formula, symmetry, case, functional, remark, WF [eV], experiment
TaVN2, Imm2, "(100) surface, 4.3 Å film", PBE, -, 3.62, -
titanium(III) nitride (TiN), -, "(001)-oriented surface, t_film = 4.2 Å", PBE, -, 2.60, TiN (Fm-3m): work function = 3.75 eV
HfSnSe4, -, sheet, PBE, -, 5.94, -
hcp palladium, -, "(0001)-oriented surface, t_film = 11.4 Å", LDA, -, 5.76, "Pd (Fm-3m): work function = 4.96 eV (298 K, photoelectric)"
Fe2CoNi, P4/mmm, "(110) surface, 4.0 Å film", PBE, -, 4.79, -
Ca2CuO2Br2, -, "neutral Br vacancy in a sheet, 28-atom cell", PBE+D4, doubtful, 4.52, -
MoS2, -, "Fe substituting for Mo in a sheet, 1 in 12", PBEsol, -, 4.96, -
TiMo, Cmmm, "(010) surface, 11.7 Å film", PBEsol, -, 4.17, -
MoTaCN, "P3m1, #156", "(11-20)-oriented surface, t_film = 4.4 Å", PBE, -, 4.05, -
RuGeO4, "Cmmm, #65", "(010)-oriented surface, t_film = 12.7 Å", PBE, -, 6.28, -
rock salt yttrium monoarsenide, "Fm-3m, #225", "(001)-oriented surface, t_film = 23.0 Å", WC, -, 4.12, -
B20 BeAu, -, "(001)-oriented surface, t_film = 11.6 Å", PBEsol, -, 4.83, -